First-principles data

WMo3S4Se4 (space group Pmm2, #25), neutral Mo on the Se site (Mo_Se) (next to 3 Mo), 24-atom host supercell, chemical potentials taken from the elemental phases / HSE (remark: doubtful: it includes the strain energy of another functional's geometry) / formation energy 4.75 eV
La6ZnIn (space group I4/mmm), (100) surface, 13.2 Å film / r²SCAN / density of states within about 0.2 eV of the Fermi level 1.160 states/eV per atom